DFT results

Compound	Space group	Case	Theory	Remark	Result	experimental value
BaAgScSeS$_2$	P2$_1$/m	-	r²SCAN	-	bulk modulus B 54 GPa	-
Ca$_2$TiO$_4$	Pbca	-	the study of doping limits (r2SCAN, against HSE06's band edges)	-	p-type doping limit above the VBM 1.43 eV; n-type dopability limit below the conduction-band minimum (CBM) -0.99 eV	-
Cu$_2$VI$_5$ (100) surface	Pm	-	r²SCAN	-	meta-GGA (r2SCAN) adsorption energy for *H 0.40 eV; r²SCAN adsorption energy of CO -0.86 eV; r2SCAN adsorption energy of H relative to that of CO 1.26 eV	-
Sr$_{15}$Sn(CN$_2$)$_{16}$	R3m	-	B3LYP	-	calculated band gap 4.28 eV	-
Li$_2$HgCl$_4$	Cmmm	-	G₀W₀@r2SCAN	-	calculated fundamental band gap from G₀W₀ 4.61 eV	-
InBS$_3$	R$\bar{3}$c	-	r2SCAN+rVV10	-	bulk modulus B 77 GPa	-
LaSi	Cmcm	(010) surface	r²SCAN	on (010), next to La and Si	r2SCAN E$_{act}$ for N$_2$_ads dissociation 0.78 eV; TS energy for N$_2$ bond scission calculated with the r2SCAN meta-GGA -0.06 eV; dissociative chemisorption energy of N$_2$ with fragments on neighbouring sites at the r²SCAN level -2.63 eV	-
Li$_2$ScHfN$_3$	P2$_1$/m	-	r²SCAN	-	mass per unit volume 6.42 g/cc; energy of cohesion 5.58 eV atom⁻¹	-
Mg8Ag21Be3	R3m	-	r²SCAN	-	volume per atom 16.8 Å^3/atom	-
Ca$_7$Ag$_{24}$AuF$_{48}$	Cmm2	-	r²SCAN	the magnetic order is undecided	magnetic moment 0.09 μB per atom	-
Ta8SeS	P21/m	-	r²SCAN	-	magnetic moment 0.00 μB per atom	-
GaAsSe	Pnma	-	r²SCAN	-	formation energy per atom -0.50 eV atom⁻¹	-
brianite (Na$_2$CaMg(PO$_4$)$_2$)	-	-	r²SCAN	-	mass per unit volume 3.16 g/cc; E$_{hull}$ (compound itself excluded from the hull) -5 meV per atom; energy of cohesion 5.32 eV atom⁻¹	density = 3 g/cm³ (brianite)
LiMoO$_3$	R3c	-	r²SCAN	-	G-modulus 101 GPa; E 244 GPa	-
La$_7$Ni$_8$ScO$_{16}$(O$_2$)$_8$	P1	-	r2SCAN+U	-	mass per unit volume 5.48 g/cc	-
MgSiP2	P41212	-	r²SCAN	-	magnetic moment 0.00 μB per atom	-